Relaxed structures from a DFT study of the reaction Mo(PhEt)2* → Mo(PhEt)* + PhEt* on Mo(321) precovered with 9.0 NH per nm²

They can include metastable forms and reference structures, such as a clean host or a free molecule. Learned potentials proposed many of the starting structures, and made any amorphous part.

A slab (H15Mo99N15), relaxed in rev-vdW-DF2 with the first 45 atoms held:
129
Lattice="13.6343 0 0 -5.9991 12.2436 0 0 0 27.5" pbc="T T F"
Mo 0 0 6
Mo 2.363 1.36 6
Mo 4.727 2.721 6
Mo 7.09 4.081 6
Mo 9.453 5.442 6
Mo -1.818 6.802 6
Mo 0.545 8.162 6
Mo 2.909 9.523 6
Mo 5.272 10.883 6
Mo 9.271 0.291 6.841
Mo 11.635 1.652 6.841
Mo 0.364 3.012 6.841
Mo 2.727 4.373 6.841
Mo 5.09 5.733 6.841
Mo 7.453 7.093 6.841
Mo -3.818 8.454 6.841
Mo -1.454 9.814 6.841
Mo 0.909 11.175 6.841
Mo 4.908 0.583 7.683
Mo 7.272 1.943 7.683
Mo 9.635 3.304 7.683
Mo -1.636 4.664 7.683
Mo 0.727 6.025 7.683
Mo 3.09 7.385 7.683
Mo 5.454 8.745 7.683
Mo 7.817 10.106 7.683
Mo -3.454 11.466 7.683
Mo 0.545 0.875 8.525
Mo 2.909 2.235 8.525
Mo 5.272 3.595 8.525
Mo 7.635 4.956 8.525
Mo 9.998 6.316 8.525
Mo -1.272 7.677 8.525
Mo 1.091 9.037 8.525
Mo 3.454 10.397 8.525
Mo 5.817 11.758 8.525
Mo 9.817 1.166 9.366
Mo 12.18 2.526 9.366
Mo 0.909 3.887 9.366
Mo 3.272 5.247 9.366
Mo 5.636 6.608 9.366
Mo 7.999 7.968 9.366
Mo -3.272 9.328 9.366
Mo -0.909 10.689 9.366
Mo 1.454 12.049 9.366
Mo 3.086 0.102 10.203
Mo 5.44 1.457 10.2
Mo 7.796 2.817 10.21
Mo 10.155 4.184 10.187
Mo -1.103 5.55 10.193
Mo 1.273 6.9 10.199
Mo 3.658 8.259 10.224
Mo 6.023 9.616 10.207
Mo -5.277 10.981 10.214
Mo 12.376 0.402 11.037
Mo 1.077 1.76 11.015
Mo 3.445 3.097 11.044
Mo 5.817 4.462 11.057
Mo 8.185 5.84 11.058
Mo -3.076 7.208 11.052
Mo -0.692 8.569 11.077
Mo 1.668 9.934 11.052
Mo 4.025 11.279 11.068
Mo 7.974 0.724 11.885
Mo 10.343 2.061 11.897
Mo -0.939 3.404 11.861
Mo 1.431 4.761 11.93
Mo 3.805 6.091 11.932
Mo 8.548 8.857 11.917
Mo -2.721 10.23 11.915
Mo -0.374 11.588 11.894
Mo 6.177 7.463 11.975
Mo 3.607 1.057 12.74
Mo 4.309 9.14 12.737
Mo -4.696 11.973 12.73
Mo 5.931 2.346 12.82
Mo 8.386 3.788 12.779
Mo 10.784 5.141 12.779
Mo -0.445 6.449 12.807
Mo 1.945 7.81 12.824
Mo 6.573 10.562 12.865
Mo 4.585 12.167 13.44
Mo 12.875 1.313 13.49
Mo 1.508 2.65 13.548
Mo -0.213 9.381 13.542
Mo 3.877 4.02 13.6
Mo 6.269 5.276 13.639
Mo 8.665 6.663 13.629
Mo -2.6 8.044 13.625
Mo 2.18 10.74 13.561
Mo 10.782 2.809 14.249
Mo -4.726 9.675 14.232
Mo 6.048 0.025 14.267
Mo 8.432 1.426 14.256
N 7.117 3.178 14.345
N 9.471 4.726 14.297
N -1.815 6.112 14.291
N 0.561 7.511 14.286
N 2.965 8.918 14.305
Mo -2.221 10.968 14.254
Mo -0.635 4.168 14.494
Mo 4.103 6.874 14.612
Mo 6.508 8.177 14.606
Mo 1.709 5.489 14.662
N 6.987 10.086 14.949
N 2.497 3.636 15.064
N 4.897 5.031 15.097
N 7.302 6.349 15.089
N 9.6 7.876 15.067
N -1.568 9.188 15.086
H 6.986 3.411 15.338
H 9.418 4.698 15.327
H -1.871 6.127 15.319
H 0.478 7.544 15.312
H 2.925 8.844 15.332
N 1.869 11.991 15.296
H 6.696 10.735 15.687
H 2.605 3.296 16.024
N 0.256 4.879 16.022
N 2.725 6.447 16.016
N 5.182 7.881 15.987
H 4.949 4.735 16.078
H 7.383 6.081 16.078
H 9.66 7.658 16.07
H -1.467 8.887 16.063
H 2.121 11.71 16.25
H 0.194 4.933 17.044
H 2.737 6.446 17.042
H 5.125 7.908 17.012
